Simulation summary

| compound | system | method | remark | thermochemical threshold energy at 0 K [eV] |
|---|---|---|---|---|
| gas-phase dissociative ionization e⁻ + NiCl2(thf) → NiCl(thf)⁺ + Cl + 2 e⁻ | thf: tetrahydrofuran | PBE0-D3(BJ)//ωB97X-D3(BJ) | not checked against measurements | 10.71 |
| AlFCl⁺ + Cl + 2e⁻ channel in electron ionization of gaseous AlFCl2 | - | ωB97M-V//ωB97X-D3(BJ) | not checked against measurements | 13.14 |
| ionizing electron–Mn(CO)2 collision in the gas phase that yields the Mn(CO) cation, a neutral CO fragment and 2 free electrons | - | CCSD(T)//ωB97X-D3(BJ) | not checked against measurements; a large triples correction; spin-contaminated | 7.12 |
| ion-pair production in the gas phase (e + ZrOCl → ZrCl⁺ + O⁻ + e) | - | CCSD(T)//ωB97X-D3(BJ) | not checked against measurements; some of this molecule's thresholds have a large triples correction | 13.17 |
| reaction MoF2Cl4(g) + e⁻ → MoFCl4⁻(g) + F(g) | - | r²SCAN-D4//ωB97X-D3(BJ) | not checked against measurements | -0.36 |
| the gas-phase dissociative electron attachment e⁻ + Co(EtCp)H → CoH⁻ + EtCp | - | B2GP-PLYP-D3(BJ)//ωB97X-D3(BJ) | not checked against measurements; a ground state's spin is unsure | 2.99 |
| WCl⁺ + Br + 2e⁻ channel in electron ionization of gaseous WClBr | - | r²SCAN-D4//ωB97X-D3(BJ) | not checked against measurements; a ground state's spin is unsure | 11.93 |
| gas-phase dissociative attachment (e + CuCl(CO) → Cl + Cu(CO)⁻, anion made up of weakly associated fragments) | - | CCSD(T)//ωB97X-D3(BJ) | not checked against measurements; a ground state's spin is unsure | 4.33 |
| gas-phase dissociative electron attachment e⁻ + GeMe3Br → GeMe2Br⁻ + CH3 | - | B2GP-PLYP-D3(BJ)//ωB97X-D3(BJ) | not checked against measurements | 1.27 |
| gas-phase dissociative electron attachment e⁻ + SbH2(OMe) → SbH(OMe)⁻ + H | - | r²SCAN-D4//ωB97X-D3(BJ) | not checked against measurements | 1.50 |
| gas-phase dissociative ionization e⁻ + BMe2(NH3) → BMe2 + NH3⁺ + 2 e⁻ | - | ωB97M-V//ωB97X-D3(BJ) | not checked against measurements | 10.90 |
| gas-phase dissociative electron attachment e⁻ + OMCTS → C8H23O4Si4 (SMILES [CH2][Si]1(C)O[Si](C)(C)O[Si](C)(C)O[Si](C)(C)O1) + H⁻ | parent molecule: octamethylcyclotetrasiloxane | PBE0-D3(BJ)//ωB97X-D3(BJ) | not checked against measurements | 3.62 |